Calculated properties

According to PET-OMAD-S (machine-learned potential), Al2PAs (R3m) (-2.4% (10-10) biaxial strain) has an elastic strain energy of 11.65 meV/atom and a mean biaxial stress (tension positive) of -3.596 GPa.
At the HSE06 level, Nb2Mo5Co (Pmmm) shows a net magnetic moment μ of 0.2 Bohr magnetons per atom.